DFT results

| crystal | space group | system | method | remark | result |
|---|---|---|---|---|---|
| CrMoAu₁₀ | C2/m, #12 | - | r²SCAN | - | D(E) averaged from about 0.4 eV below to about 0.4 eV above E_F 0.464 states/eV per atom; spin polarization near the Fermi level 12.80 %; Γ-point frequency of the computational cell's topmost phonon branch 174.7 cm-1; largest single-site spin moment (m_max) 3.975 μ_B; mixing energy relative to CrAu₅ and MoAu₅ in the C2/m structure 5.941 meV atom⁻¹ |
| HfSn₄Se₉Te | P3m1, #156 | at the lattice parameters of HfPt₄Se₉Te | LDA | doubtful: it relaxed to a cell whose proportions differ from the given one's by over 8% | D(E) averaged from about 0.4 eV below to about 0.4 eV above E_F 0.297 states/eV per atom |
| HfScAu₈Zn₂ | P1̄, #2 | at 1.5 GPa | GGA-PBEsol | - | D(E) averaged from about 0.4 eV below to about 0.4 eV above E_F 0.334 states/eV per atom |
| Hf₄TaW₃Si₄ | I4̄2m, #121 | -2.25% (001) biaxial strain, out-of-plane dimension fixed | mTASK | doubtful | D(E) averaged from about 0.4 eV below to about 0.4 eV above E_F 0.376 states/eV per atom |
| TiV2Co6Sn3 | Immm | at 4 GPa | r²SCAN | - | D(E) averaged from about 0.4 eV below to about 0.4 eV above E_F 0.410 states/eV per atom; spin polarization near the Fermi level 96.82 %; largest single-site spin moment (m_max) 1.210 μ_B |
| TiNiPd₂ | P4/mmm, #123 | - | r2SCAN+rVV10 | - | D(E) averaged from about 0.4 eV below to about 0.4 eV above E_F 0.742 states/eV per atom; mixing energy relative to TiNi₃ and TiPd₃ in the Pm3̄m structure 40.09 meV atom⁻¹ |
| Nb6MoW5 | Imm2 | - | r²SCAN | - | D(E) averaged from about 0.4 eV below to about 0.4 eV above E_F 0.702 states/eV per atom; Γ-point frequency of the computational cell's topmost phonon branch 254.5 cm-1; mixing energy relative to NbW and NbMo in the Fd3̄m structure -0.075 meV atom⁻¹ |
| RhCu₂Sn | C2/m, #12 | - | r²SCAN | - | D(E) averaged from about 0.4 eV below to about 0.4 eV above E_F 0.436 states/eV per atom; Γ-point frequency of the computational cell's topmost phonon branch 225.3 cm-1 |